r²SCAN gives Fe8Pt (I4/mmm) a volume of 12.2 Å³ per atom.
r²SCAN predicts that Li2RuO3 (C2/m) has a bulk modulus of 124 GPa.
r²SCAN gives a (100)-oriented surface of inverse perovskite Sc3InC a surface energy of 1.58 J/m².
r2SCAN+rVV10 predicts that rhombohedral PbNb2O6 (R3m) has a formation energy of -2.64 eV per atom.
r2SCAN+rVV10 predicts that CaBr2·2H2O (C2/m) has a net magnetic moment of 0.00 μB per atom.
TASK gives SrGeSe2 (Pmc21) a calculated excess of the least direct gap over the band gap in TASK of 0.00 eV.
r²SCAN gives a (131)-oriented surface of ThWB4 (Cmmm) a surface energy of 2.27 J/m².
r²SCAN gives CsAu3Pb4 (P4/mmm) a density of 10.91 g/cm³, an energy above competing phases of 40 meV/atom, a cohesive energy of 2.95 eV/atom and a states at Fermi level of 0.37 per eV per atom.
Eliashberg theory (on r2SCAN's linear response, with PBEsol's spin-orbit correction) predicts that ThCoGe2 (Cmcm) has a Sommerfeld coefficient γ in r2SCAN, with any correction for spin-orbit coupling of 6.94 mJ/(mol K²), a superconducting temperature by anisotropic Eliashberg theory in r2SCAN, with any correction for spin-orbit coupling of 0.6 K, an electron-phonon coupling λ of 0.43, a superconducting temperature by isotropic Eliashberg theory of 0.4 K, a London penetration depth without defects in r2SCAN, with any correction for spin-orbit coupling of 61 nm and a coherence length without defects in r2SCAN, with any correction for spin-orbit coupling of 1093 nm.
r2SCAN, harmonic predicts that YInS3 (Pnma) has a lowest optical phonon at Γ (negative if imaginary) by r2SCAN of -42 cm⁻¹, a highest phonon at Γ without the LO shift by r2SCAN of 332 cm⁻¹, a lowest phonon among the waves that double the cell (negative if imaginary) by r2SCAN of -39 cm⁻¹, a most imaginary phonon (negative, or 0 if there is none) by r2SCAN of -42 cm⁻¹ and a top of the phonon spectrum by r2SCAN of 357 cm⁻¹.
GGA-PBEsol predicts that Cd3BeTe4 (P-43m) (temperature: 300) has a lattice thermal conductivity in its best direction at 300 K by the Boltzmann equation in PBEsol of 4.62 W/(m K), a mean lattice thermal conductivity with one isotope of each element at 300 K by the Boltzmann equation in PBEsol of 4.71 W/(m K), a share of the heat-carrying phonons' scattering that is by four-phonon collisions at 300 K by the Boltzmann equation in PBEsol of 22.0 %, a free path beyond which half of the heat is carried at 300 K by the Boltzmann equation in PBEsol of 77.0 nm, a lattice thermal conductivity along a at 300 K by the Boltzmann equation in PBEsol of 4.62 W/(m K) and a lattice thermal conductivity along b at 300 K by the Boltzmann equation in PBEsol of 4.62 W/(m K).
r²SCAN predicts that MoTc (Pm-3m) has a shear modulus of 108 GPa and a Young's modulus of 290 GPa.